DFT results

| compound | space group | system | method | remark | result |
|---|---|---|---|---|---|
| the gas-phase dissociation GeHMe3 → GeMe3 + H | - | - | B2GP-PLYP-D3(BJ)//ωB97X-D3(BJ) | not checked against measurements | BDE(0 K) 3.57 eV |
| NH2 adsorbed on an aluminum-terminated γ-TiAl(110) slab | - | - | rev-vdW-DF2 | - | smallest bond length between N of the adsorbate and Al of the surface 1.98 Å; N–H bond distance in the adsorbate 1.03 Å |
| amorphous InGaZnO4 | - | O atom (bonded to 1 In, 2 Ga and 1 Zn; 3.85 Å from the defect) at an O vacancy holding one H (charge +1; as H on metal; the missing O was bonded to 1 In, 1 Ga and 2 Zn; nearest metals Zn at 2.1 Å, Ga at 2.1 Å, In at 2.1 Å, Zn at 2.3 Å and Zn at 3.3 Å) | r²SCAN | such values missed their lab check; a learned potential made the glass | ¹⁷O NMR quadrupolar coupling parameter C_Q -1.77 MHz; electric-field-gradient (EFG) asymmetry η 0.21 |
| scandium trialuminide | Pm-3m, no. 221 | free-standing (111) nanofilm (thickness 0.71 nm), 3 layers of atoms, upper face decorated with ordered chlorine adatoms at an areal density of 3.5 nm⁻² | RPBE on rescaled r2SCAN geometries | - | DOS at EF per conductor atom 0.526 states/(eV atom) |
| CCHCHCHCHC* + O* → CCHCHCHCC* + OH* step on the (111) surface of Ir | - | - | optB88-vdW//rev-vdW-DF2 | the same calculation in rev-vdW-DF2 missed its lab check | ΔE‡ from the separately adsorbed reactants 1.76 eV |
| alpha-gallium sesquioxide | R-3c, no. 167 | H_{i}, q = +1, w/o free-carrier scattering, directional avg. | PBEsol (partly with r2SCAN force constants) + T-matrix and Boltzmann transport | the same calculation in r2SCAN missed its lab check on dopants that give free carriers; the defect's scattering is probably a little low | 300 K lattice thermal conductivity at a defect density of 1E17 cm-3 15.3 W/mK; κ_lat(300 K) at a defect concentration of 1×10¹⁸ cm⁻³ 15.2 W/mK; phonon thermal conductivity at 300 K and a defect density of 1 × 10¹⁹ cm⁻³ 15.2 W/mK; phonon thermal conductivity at 300 K and a defect density of 1 × 10²⁰ cm⁻³ 14.4 W/mK; lattice thermal conductivity at 300 K for a defect concentration of 1 × 10²¹ cm⁻³ 10.6 W/mK |
| amorphous multicomponent oxide with In, Ga and Zn cations in a mole ratio of 2:2:1 | - | Zn atom (neighbours O at 1.92, 1.94, 1.97 and 1.99 Å; nearest metal Ga at 3.16 Å; 2.46 Å from the defect) at interstitial H (charge +1; as a hydroxyl; nearest metals Zn at 2.5 Å, Zn at 2.7 Å, Ga at 2.8 Å, In at 2.8 Å and In at 2.9 Å) | r²SCAN | not checked against measurements; a learned potential made the glass; without the cell's charged background, about 0.2 eV higher per unit of positive charge; with the core hole its sign may differ | initial-state contribution to the Zn 1s binding energy shift from the average over Zn atoms in the defect-free film -0.16 eV; initial-state ΔBE(Zn 1s) vs. the same atom without the defect 0.41 eV |
| single Sb-for-Al substitution 2.2 Å under the mixed Al–Ir termination of IrAl(110) | - | - | BEEF-vdW on rescaled rev-vdW-DF2 geometries | the same calculation in rev-vdW-DF2 missed its lab check on pure metals | substitution energy E_sub with SbH3 gas minus 3/2 H2 as the Sb reservoir and solid Al as the Al reservoir 1.66 eV; E_segr from a like site at 4.4 Å depth to this site (negative if exothermic) -0.73 eV |
| β-phase Ga2O3 (C2/m) at a doping level of 3.2×10²¹ cm⁻³ (Mo substituting for 8.33% of the Ga atoms) | - | ordered array of neutral impurities, 6 nearest-neighbor O, pure host's r2SCAN lattice, spin-orbit coupling neglected | r²SCAN | not checked against measurements | calculated mean energy of the second-lowest majority-spin impurity band in the gap (above the valence band edge) 2.74 eV; calculated bottom of the second-lowest majority-spin impurity band in the gap (above the valence band edge) 2.62 eV; calculated top of the second-lowest majority-spin impurity band in the gap (above the valence band edge) 2.84 eV; filling of the second-lowest majority-spin impurity band in the gap 100 %; share on Mo of the second-lowest majority-spin impurity band in the gap 79 %; contribution of the neighbors of Mo to the second-lowest majority-spin impurity band in the gap 14 % |
| interstitial Co inside the layer in free-standing monolayer 2H-WS2 | - | - | HSE06 | the same atoms are lower as another defect; such values missed their lab check | charge-state transition level (2+/1+) referenced to the VBM -0.28 eV; charge-state transition level (2+/1+) under the CBM 2.64 eV; (+2/+1) transition level referenced to vacuum -6.40 eV; charge-state transition level (1+/0) referenced to the VBM 0.71 eV; charge-state transition level (1+/0) under the CBM 1.65 eV; (+1/0) transition level referenced to vacuum -5.41 eV |
| substitutional Te on the S site in freestanding 1T-HfS2 monolayer | - | - | r2SCAN+rVV10 | a lower bound, as the guest's own compounds aren't counted; not checked against measurements | E_form (neutral, Hf-rich, solid Te reservoir) -1.27 eV; E_form (neutral, S-rich, solid Te reservoir) 1.33 eV |
| zinc-blende GeSi | F-43m | Sb on Ge's site | DD-RSH-CAM | a further charge may be stable; this method missed its lab check | highest stable charge q 1 e; lowest stable charge state q 0.00 e |
| zinc monoxide | - | Cu_{Zn}-H_{i}, charge 0, Cs symmetry, local vibrational mode: the 3rd highest of 4, a bend or wag of H across its bond to O | r²SCAN | - | mode frequency (harmonic) 765 cm^-1; harmonic frequency ω with an O atom 0.99 Å away from the defect's H labeled as ¹⁸O instead of ¹⁶O 762 cm^-1 |
| the gas-phase dissociative ionization e⁻ + B(SiH3)Cl2 → B(SiH3)Cl + Cl⁺ + 2 e⁻ | - | - | r2SCAN-D4//ωB97X-D3(BJ) | not checked against measurements | Eth (thermochemical, 0 K) 17.98 eV |
| an O vacancy near the interface of HfO2/SiO2 on Si(001) | - | 2.2 Å into the amorphous SiO2 from interface 4, the lower (001) face of Si against SiO2, at a site bonded to 2 Si, Fermi level at the VBM of Si, against O2 molecules | r²SCAN | one site in one model; a nearby site is lower; a lower state of another sort isn't counted; not checked against measurements | formation energy of the defect with charge q = +2 6.93 eV |
| perovskite phase of SrTiO3 | - | (111)-oriented single-domain P-1 film, misfit strain um = -0.5%, pseudocubic axes ordered a ≤ b ≤ c, 0 K, fixed-strain boundary conditions | LDA | the same calculation in r2SCAN+rVV10 missed its lab check; functionals disagree on whether it's polar; omits the quantum motion that keeps real SrTiO3 non-polar | out-of-plane differential permittivity averaged over fields from −1 to +1 MV/cm 218; induced out-of-plane polarisation at a field of 1 MV/cm 19.18 μC/cm2; energy stored per unit volume at a through-thickness field of 1 MV/cm 7.47 J/cm³ |
| an intermediate of the gas-phase ligand exchange TaCl5 + Al(C2H5)3 → Ta(C2H5)Cl4 + Al(C2H5)2Cl | - | singlet, with both the old and the new bonds | ωB97X-D3(BJ) | - | Al-Cl internuclear distance for the bond formed in going from reactants to products 2.27 Å; Al-Cl Mayer bond order (bond formed by the reaction) 0.60 |
| Mg-doped wurtzite ZnO with Mg on 66.7% of cation sites | - | (0001) epitaxial film, biaxial strain of -1%, alloy modelled by one Mg32Zn16O48 SQS, spatially uniform P reversal passing through hexagonal BN-like layers | HSE06 on r2SCAN+rVV10 geometries | - | calculated E_gap (at the transition state) 4.48 eV |
| Mo native oxide, modeled as a-MoO3 with 4.1 OH/nm² | - | reaction hexyne → C6H10* (in which its C bonds to the surface's O; hexyne = 3-hexyne), at a gas pressure of 10 Pa, in a 1.46 nm² simulation cell | transition-state theory on optB88-vdW//r2SCAN+rVV10 | r2SCAN+rVV10 missed its lab check on sticking probabilities; one patch of a glass that a learned potential made; the path was followed in a higher electronic state; with estimated vibrations | log10(k/s⁻¹) from the adsorbed state at 250 °C 2.6 |
| amorphous Ga-Zn oxide (Ga:Zn = 1:5) | - | O atom (neighbours Zn at 1.89 Å (which has 3 O), Ga at 1.89 Å (3 O), Zn at 2.08 Å (4 O), Zn at 2.10 Å (4 O); 2.57 Å from the defect) at an O vacancy (charge +1; the missing O was bonded to 1 Ga and 2 Zn; nearest metals Ga at 1.8 Å, Zn at 1.9 Å, Zn at 2.6 Å, Zn at 2.8 Å and Zn at 2.9 Å) | HSE06 on r2SCAN geometries | not checked against measurements; a learned potential made the glass; this form is never the stable one in HSE06 | isotropic ¹⁷O hyperfine constant a_iso -61.6 MHz; smallest-magnitude principal value of the ¹⁷O hyperfine tensor -52.0 MHz; ¹⁷O hyperfine coupling Ayy (intermediate-magnitude principal value) -52.8 MHz; largest-magnitude ¹⁷O A-tensor principal component -80.1 MHz |
| MoPt | Pmma, no. 51 | single-crystalline, (001) top surface, I ∥ [010], specularity parameter p = 0 at all surfaces | r2SCAN + a Boltzmann size-effect model | not checked against measurements; its bulk resistivity comes from a calculation that missed its lab check | square-wire resistivity at 295 K and 5 nm linewidth 20.4 uOhm cm; square-wire resistivity at 295 K and 10 nm linewidth 17.3 uOhm cm; square-wire resistivity at 295 K and 20 nm linewidth 15.5 uOhm cm |
| NH2NH* dissociation to NH2N* + H* at the (10-11) surface of ruthenium | - | - | rev-vdW-DF2 | this method missed its lab check | Ea from the adsorbed reactant 1.31 eV |
| anatase TiO2:Al (2 Al replacing Ti, 1 O vacancy, 8-formula-unit cell) | - | one special quasirandom structure, stress-free, space group P-1 | PBEsol | not checked against measurements; the anatase cell is partly reconstructed | wavenumber of the lowest-lying optic mode at the Brillouin-zone centre (23-atom cell, no LO–TO splitting) 66 cm^-1; highest Γ-point optical phonon frequency (23-atom cell, without LO-TO splitting) 939 cm^-1 |
| single Mo adatom on W(110) with 0.25 ML Ti substituted into the top layer | - | - | r2SCAN+rVV10 | the added element's arrangement is assumed | shortest distance to an W atom at the transition state of the lowest-barrier hop 2.34 Å; height h at the TS of the most favorable hop, above the top atom of the clean surface 1.75 Å; QTAIM (Bader) charge at the saddle point of the lowest-barrier hop -0.19 e; magnitude of the adatom's Hirshfeld spin moment at the transition state of the lowest-barrier hop 0.00 μB |
| gas-phase reaction [WEt5]2 → 2 WEt5 | - | - | r2SCAN-D4//PBE0-D3(BJ) | not checked against measurements; a ground state's spin is unsure; the dimer is a loose pair | ΔH_diss at 298 K 20.5 kJ/mol |
| hydroxylated monoclinic HfO2(-111) surface (2.3 terminal OH/nm², 2.3 bridging OH/nm²) | - | Si atom (bonded to 3 H, and to O of the surface) of intact adsorbed SiH4, adsorbate coverage of 0.76 per nm² | r2SCAN on r2SCAN+rVV10 geometries | - | Q_Bader of Si (ground state) 2.76 e; Bader charge of Si with the core hole (hole charge included) 2.10 e; Bader electron gain ΔN of the adsorbate in response to core ionization (overestimates the transferred charge) 0.61 |
| Ba-substituted polar orthorhombic ZrO2 with Ba on 3.12% of cation sites and 1.56% of the O sites vacant to compensate it | - | one Zr31BaO63 quasi-random supercell as a single-domain (001) film, equibiaxial strain of +1%, Voigt axes set with 1 on the long axis and 3 on the polarization vector counted from the fluorite structure | r²SCAN | not checked against measurements | piezoelectric modulus e33 -1.75 C/m²; piezoelectric modulus e31 -2.63 C/m²; piezoelectric modulus e32 -2.21 C/m²; piezoelectric modulus e15 -0.50 C/m²; piezoelectric modulus e24 0.55 C/m² |
| gas-phase dissociative ionization e⁻ + BH2(NMe2) → BH2 + NMe2⁺ + 2 e⁻ | - | - | PBE0-D3(BJ)//ωB97X-D3(BJ) | not checked against measurements; a ground state's spin is unsure; the ion is taken intact, though it has a lower isomer | Eth (thermochemical, 0 K) 14.20 eV |
| an isolated pair of neutral Al and Sb atoms | - | lowest electronic state found, spin-unrestricted | scalar-relativistic r2SCAN | - | 2M_S at R = 2 Å 0.00; 2M_S at R = 2.2 Å 2; 2M_S at R = 2.4 Å 2 |
| α-cristobalite SiO2(101) surface with 4.9 single silanol groups per nm² | - | C atom (in C8H21HfO4; bonded to 3 H and C; C-C 1.52 Å; one of 2 alike) of reacted Hf(OEt)4 (turned into C8H21HfO4 (with H from the slab, on O)), adsorbate coverage of 0.61 per nm² | PBEsol ΔSCF on r2SCAN+rVV10 geometries | not checked against measurements; other products may be lower | core-level C 1s binding-energy shift (relative to C bonded to 3 H and C in gaseous Hf(OEt)4) -0.65 eV |
| reaction Rh(acac)3(g) + 9 NH3(g) → Rh(s) + 9 HCN(g) + 6 CO(g) + 39/2 H2(g) | - | acac: acetylacetonate | ωB97M-V with measured sublimation enthalpies | this method missed its lab check | ΔrH(298 K) 22.25 eV |
| (11-20)-plane 180° domain wall of wz-Zn0.917Be0.083O | - | armchair inversion domain wall, one random 240-site supercell | r2SCAN on r2SCAN+rVV10 geometries | not checked against measurements | domain wall energy 198 mJ/m²; average Peierls-type barrier for one-step motion of a flat domain wall 135 mJ/m² |